Calculated properties

compound	space group	system	theory	remark	result	measured
(110) As3 In6 P2 Sb1 surface	P2/m	10.3 Å slab	DFT-PBEsol	-	mean nearest-neighbour distance 2.658 Å; slab thickness between the outermost nuclei 9.444 Å; min. internuclear distance 2.478 Å	-
Mn1 Ni1 Pd1	P-6m2	-	DFT-PBEsol	-	net spin moment 1.48 μ_B/atom	-
Ir1 Sc2	Fd-3m	Ti on the Sc site (6-fold site), 1-in-16 replacement	TPSS	-	DOS within ~0.4 eV of E_F 0.823 states/eV per atom	-
(100) Sn2 Y1 Zn1 surface	P4/nmm	8.6 Å slab	HSEsol	-	DOS within ~0.2 eV of E_F 0.330 states/eV per atom	-
zincblende aluminum arsenide	-	neutral Al vacancy, supercell size: 54 atoms	DFT-PBEsol	doubtful: the moment doesn't fit the electron count, so bands are partly filled on this k-mesh	total spin magnetic moment of the cell 1.25 Bohr magnetons; highest spin magnetic moment among all atomic sites 0.091 Bohr magnetons	-
Ag3 Ba4 Cu1	Pmm2	neutral Ba vacancy (next to 3 Ag and 4 Cu), 32-atom cell, chemical potentials of the pure elements	vdW-DF2	doubtful: it includes the strain energy of another functional's geometry	formation energy 1.16 eV	-
(0001) Mo2 Ti3 surface	R-3m	18.3 Å slab	DFT-PBEsol	-	specific surface energy 2.47 J/m²	-
As2 Hg1 K2 Na2	R-3m	-	PET-MAD-S 1.6 (machine-learned potential)	-	enthalpy of formation -0.52 eV atom⁻¹	-
CaSb2O4	C2/m	sheet, 1 layer	r²SCAN+D3(BJ)	-	ionization energy 5.31 eV	-
Li3AlGa2O6	Cm	(010) surface, 13.8 Å film	HSE12	-	calculated band gap 3.78 eV	-
Al1 In2 N4 Sc1	Amm2	Zr on the Sc site, 1-in-4 replacement	r²SCAN+D3(BJ)	-	calculated largest spacing between adjacent energy levels near the Fermi level 1.582 eV; calculated E_LUMO − E_HOMO 0.000 eV	-
Ba1 Ca2 Mg1	P4/mmm	-	DFT-PBEsol	-	DOS within ~0.4 eV of E_F 1.264 states/eV per atom	-
(11-20) Hg2 Se3 Zn1 surface	P3m1	10.5 Å slab	DFT-r2SCAN	-	electron affinity 4.69 eV	-
(001) Ce1 Cl1 Te1 surface	P4/nmm	8.1 Å slab	PBEsol+SOC	-	net spin moment 0.31 μ_B/atom	-
SrCaCr2O8	I-4m2	-	DFT-HSE06	-	calculated minimum direct band gap 3.929 eV	-
(11-20) Al1 In3 O6 surface	P-6m2	5.1 Å slab	r²SCAN+rVV10	-	ionization energy 6.08 eV	-
LaCu4Ga6	P-6m2	neutral La-on-Cu antisite (8-fold site), 33-atom cell	DFT-HSE06	-	DOS within ~0.4 eV of E_F 0.261 states/eV per atom	-
Ta3 W8 Zr1	P3m1	-	DFT-r2SCAN	-	ρ_calc 16.53 g cm⁻³; mean nearest-neighbour distance 2.765 Å; lattice constant a 5.310 Å; cell length c 8.658 Å; average distance from Ta to its 16 nearest neighbors 3.140 Å; average distance from Zr to its 16 nearest neighbors 3.154 Å	-
(10-11) omega-phase titanium surface	-	15.9 Å slab	SG4	-	work function 3.92 eV	Ti (P63/mmc): work function 4.3 eV (typical literature value)
(001) Al2 K1 Nb1 O6 surface	C2/c	8.5 Å slab	DFT-HSE06	-	electron affinity 2.79 eV	-
S6 Sc5	C2/m	-	PET-OMat-S (machine-learned potential)	-	minimum optical phonon frequency ω_min at the Γ point (imaginary modes negative) 144.8 cm^-1	-
(110) Al1 Mo4 Nb5 surface	P4/mmm	9.1 Å slab	DFT-PBEsol	-	specific surface energy 2.61 J/m²	-
As2 Co2 Mg1	Fmmm	-	PBEsol+SOC	-	DOS within ~0.4 eV of E_F 0.595 states/eV per atom; highest spin magnetic moment among all atomic sites 0.484 Bohr magnetons; maximum absolute local orbital moment 0.033 Bohr magnetons	-
PtPd4Bi	-	(010) film, about 8 Å thick (on the ordered crystal's own axes), with Ni for the outermost Pd	HSE12	doubtful	work function 4.05 eV	-
(010) Se1 Ti3 surface	Cmcm	14.1 Å slab	mBEEF	doubtful: it includes the strain energy of another functional's geometry	specific surface energy 2.03 J/m²	-
BaHAt	P4/nmm	(100) surface, 9.4 Å film	HSEsol	-	calculated minimum direct band gap 3.687 eV	-
Y3NiCu2Al3	P31m	neutral Cu-on-Y antisite, 27-atom cell	DFT-r2SCAN	-	mean outward displacement of first-shell atoms from the defect site -0.113 Å; largest displacement magnitude among host-lattice atoms 0.246 Å	-
Ta2W2Se7Te	Pm	Sc substituting for Ta (next to 5 Se and 1 Te), 1 in 4	r²SCAN+rVV10	-	DOS within ~0.4 eV of E_F 0.417 states/eV per atom	-
Cu4 Sc3 Y1	P4/mmm	-	optPBE-vdW	doubtful: the average over energy may be far from the value at the Fermi level itself, and can even change the other way	DOS within ~0.4 eV of E_F 0.843 states/eV per atom	-
ScCo	Pm-3m	(110) surface, 6.5 Å film	HSE03	-	calculated band gap 0.00 eV	bulk ScCo (CsCl type, Pm-3m): band gap 0 eV (a metal, no gap)
HgZnTe2	Pmn21	-	DFT-HSE06	-	calculated band gap 0.86 eV	-
Hf2 N5 Nb1 Zr2	I4mm	-	HSE03	-	calculated band gap 0.00 eV	-